{"formula": "monoclinic InAg3Sr2", "sg": "Cm, No. 8", "case": "at 2 GPa", "xc": "GGA-PBEsol", "mean atomic volume [Å³ per atom]": 24.5}
{"formula": "tetragonal PtNiCo2Zr8", "sg": "P422, No. 89", "xc": "MS-PBEl", "D(E) averaged from about 0.4 eV below to about 0.4 eV above E_F [states/eV per atom]": 1.194}
{"formula": "monoclinic AuPS2", "sg": "Cm, No. 8", "xc": "HSE06+D3(BJ)", "mean atomic volume [Å³ per atom]": 20.6}
{"formula": "tetragonal AuAgTa3", "sg": "I4mm, No. 107", "xc": "HSE", "D(E) averaged from about 0.4 eV below to about 0.4 eV above E_F [states/eV per atom]": 0.466, "highest Γ-point phonon frequency of the simulation cell [cm-1]": 185.3, "mixing energy relative to Ta3Au2 and Ta3Ag2 in the I4/mmm structure [meV atom⁻¹]": -3.800}
{"formula": "rhombohedral InCaSrNaBr6", "sg": "R3, No. 146", "xc": "GGA-PBEsol", "static ε_r": 8.6}
{"formula": "tetragonal VCdAg2Te4", "sg": "I-42m, No. 121", "case": "-1.5% uniaxial strain along [001], other dimensions held", "xc": "HSE", "D(E) averaged from about 0.2 eV below to about 0.2 eV above E_F [states/eV per atom]": 0.283, "spin polarization P close to the Fermi level [%]": 63.73, "maximum atom-resolved spin moment [μB]": 1.985, "E_strained − E_unstrained [meV atom⁻¹]": 1.192, "axial stress under uniaxial loading (tensile positive) [GPa]": -0.789}
{"formula": "orthorhombic RuV3", "sg": "Immm, No. 71", "xc": "r²SCAN", "D(E) averaged from about 0.2 eV below to about 0.2 eV above E_F [states/eV per atom]": 0.620, "average v_F [10⁵ m/s]": 4.496}
{"formula": "monoclinic HgCdMgSe3", "sg": "Cm, No. 8", "xc": "M06-2X", "theoretical energy band gap [eV]": 3.81}
{"formula": "hexagonal Bi2CuAgBa2", "sg": "P-6m2, No. 187", "xc": "rev-vdW-DF2", "remark": "without LO-TO splitting", "top zone-centre optical mode [cm-1]": 137}
{"formula": "trigonal Hf2N2Se", "sg": "P-3m1, No. 164", "xc": "r²SCAN+rVV10", "remark": "doubtful: it includes the strain energy of another functional's geometry", "ΔE_f [eV atom⁻¹]": -2.01}
{"formula": "Al3BN2Sb2", "sg": "Cm", "xc": "r²SCAN", "Sb-site bond distance averaged over the first neighbor shell [Å]": 2.458}
{"formula": "Ti3InZn2", "sg": "P4/mmm", "xc": "PET-OMAD-S (machine-learned potential)", "remark": "without LO-TO splitting", "top zone-centre optical mode [cm-1]": 251}
{"formula": "monoclinic In3AlGaBAs6", "sg": "Cm, No. 8", "xc": "r²SCAN", "highest Γ-point phonon frequency of the simulation cell [cm-1]": 582.0, "mixing energy relative to GaAl4BAs6 and GaIn4BAs6 in the Cm structure [meV atom⁻¹]": -13.57}
{"formula": "trigonal PbFe2Sr3O9", "sg": "P-3m1, No. 164", "xc": "r²SCAN", "ΔE_f [eV atom⁻¹]": -2.10}
{"formula": "monoclinic SnSiGe2", "sg": "Pm, No. 6", "xc": "PET-OMAD-S (machine-learned potential)", "lowest optical phonon frequency at Γ (imaginary shown as negative) [cm-1]": 33.31}
{"formula": "hexagonal Al2CuPt", "sg": "P-6m2, No. 187", "xc": "HSE", "C33 [GPa]": 263.2, "C44 [GPa]": 63.10, "ν_VRH": 0.332, "longitudinal wave speed c_L in a polycrystal [km/s]": 4.775, "v_t (polycrystal) [km/s]": 2.393, "Debye temperature from elastic wave velocities [K]": 327.7}